ScYAlN3 (P3m1), on the lattice of ScInAlN3 by DFT-PBEsol => bulk elastic modulus 247 GPa
Ag3Cu3Sn2 (#25) by MACE-MPA-0 (machine-learned potential) => bulk elastic modulus 78 GPa
PtNi2Cu4 (#160) by PET-OMat-S (machine-learned potential) => bulk elastic modulus 175 GPa
YLuO3 (#164) by SevenNet-0 (machine-learned potential) => bulk elastic modulus 154 GPa